{"formula": "Ga4As3Sb", "sg": "Pmm2", "case": "Sn substituting for As (site 1 of 2), 1 in 12", "xc": "DFT-LDA", "theoretical energy of the lowest unoccupied state relative to the highest occupied state [eV]": 0.000}
{"formula": "magnesium cadmium telluride MgCdTe₂", "sg": "No. 160", "case": "magnesium-site gallium (site 1 of 2), sublattice concentration 1/8", "xc": "TM", "remark": "doubtful: it includes the strain energy of another functional's geometry", "substitution energy E_sub [eV]": 2.04}
{"formula": "Hf-Co-In compound Hf₂Co₂In", "sg": "No. 127", "xc": "PET-OMat-S (machine-learned potential)", "remark": "without LO-TO splitting", "ω_max(Γ) [cm^-1]": 230}
{"formula": "Fe-Pt-Pd-Ni compound Fe₂PtPdNi₂", "sg": "No. 123", "case": "(101)-oriented surface, film thickness 10.2 Å", "xc": "HSE06 hybrid DFT", "DOS near EF (about ±0.2 eV) [states/eV per atom]": 0.412, "degree of spin polarisation around EF [%]": -37.01}
{"formula": "Mg-Zn-In compound Mg₃Zn₂In", "sg": "No. 123", "case": "(110)-oriented surface, film thickness 6.9 Å", "xc": "HSE06 hybrid DFT", "remark": "doubtful: it includes the strain energy of another functional's geometry", "γ_surf [J/m²]": 0.70}
{"formula": "Co-Fe-Al compound Co₂FeAl", "sg": "No. 225", "case": "iron-site zinc, sublattice concentration 1/8", "xc": "PET-OMat-S (machine-learned potential)", "substitution energy E_sub [eV]": 0.33}
{"formula": "Cd₅Zn₅S₈Se₂", "sg": "No. 8", "case": "selenium-site tellurium (site 2 of 2), sublattice concentration 1/4", "xc": "DD-r²SCANH", "theoretical widest band gap in the vicinity of the Fermi level [eV]": 2.182, "theoretical energy of the lowest unoccupied state relative to the highest occupied state [eV]": 2.182}
{"formula": "Cs2RuCl6", "sg": "Fm-3m", "case": "Sr substituting for Cs, 1 in 8", "xc": "DFT (PBEsol)", "net magnetic moment of the simulation cell (spin only) [μ_B]": 7, "largest local magnetic moment (spin contribution) [μ_B]": 1.204}
{"formula": "indium aluminum antimonide InAl₆Sb₇", "sg": "No. 160", "xc": "MS-B86bl", "remark": "doubtful: it includes the strain energy of another functional's geometry", "ΔEf [eV per atom]": -0.16}
{"formula": "CaYNi2As2", "sg": "P63/mmc", "xc": "r²SCAN+rVV10", "DOS near EF (about ±0.4 eV) [states/eV per atom]": 0.499}
{"formula": "TiAu", "case": "(100) film, about 14 Å thick", "xc": "vdW-DF", "work function Φ [eV]": 3.98}
{"formula": "hafnium zirconium niobium sulfide HfZrNbS₆", "case": "2D sheet", "xc": "DFT-LDA", "DOS near EF (about ±0.4 eV) [states/eV per atom]": 0.469}
{"formula": "Al₂TeSe₄", "sg": "No. 87", "xc": "HSE06 hybrid DFT", "theoretical band gap [eV]": 2.30}
{"formula": "scandium bismuth sulfide ScBi₃S₆", "sg": "No. 148", "case": "sulfur-site phosphorus (site 2 of 2), sublattice concentration 1/24", "xc": "r²SCAN+D3(BJ)", "net magnetic moment of the simulation cell (spin only) [μ_B]": 1, "largest local magnetic moment (spin contribution) [μ_B]": 0.447}
{"formula": "Ti₄C₂SSe", "sg": "No. 187", "case": "sulfur-site fluorine, sublattice concentration 1/4", "xc": "r2SCAN meta-GGA", "substitution energy E_sub [eV]": -0.75}
{"formula": "strontium tantalum oxide SrTa₄O₁₁", "sg": "No. 182", "case": "oxygen-site phosphorus (site 2 of 3), sublattice concentration 1/22", "xc": "SevenNet-l3i5 (machine-learned potential)", "substitution energy E_sub [eV]": 6.54}
{"formula": "Fe2Co3", "sg": "R-3m", "xc": "DFT-LDA", "remark": "not the ground state", "DOS near EF (about ±0.2 eV) [states/eV per atom]": 1.596, "degree of spin polarisation around EF [%]": -4.22, "largest local magnetic moment (spin contribution) [μ_B]": 1.653}
{"formula": "Sr₃SiO₅", "sg": "No. 140", "case": "strontium-site lanthanum (10-fold site), sublattice concentration 1/12", "xc": "SCAN", "remark": "doubtful: the moment doesn't fit the electron count, so bands are partly filled on this k-mesh", "net magnetic moment of the simulation cell (spin only) [μ_B]": 0.873, "largest local magnetic moment (spin contribution) [μ_B]": 0.256}
{"formula": "In₂TeS₅", "sg": "No. 1", "xc": "mBJ", "conduction-band effective mass [m₀]": 1.03}
{"formula": "Mg-Sc-Pt compound MgSc₅Pt₄", "sg": "No. 123", "case": "neutral vacancy on the magnesium sublattice, supercell size: 40 atoms", "xc": "vdW-DF2", "DOS near EF (about ±0.4 eV) [states/eV per atom]": 0.777}
{"formula": "(001) LiPoO₂Br surface", "sg": "No. 11", "case": "film thickness 21.5 Å", "xc": "HSE06 hybrid DFT", "theoretical direct gap Eg,dir [eV]": 2.907}
{"formula": "A15 Nb₃Sn", "case": "niobium-site arsenic, sublattice concentration 1/24", "xc": "AM05", "DOS near EF (about ±0.4 eV) [states/eV per atom]": 0.965}
{"formula": "PbZnCd₂SSe₃", "sg": "No. 6", "xc": "DFT (PBEsol)", "remark": "doubtful: the cell and its end members may not have kept one structure", "mixing enthalpy with respect to Pmm2 PbCd₃SSe₃ and Pmm2 PbZn₃SSe₃ [meV atom⁻¹]": -2.975}
{"formula": "Zr2WSi2", "sg": "P4/mbm", "xc": "DFT (PBEsol)", "B0 [GPa]": 184}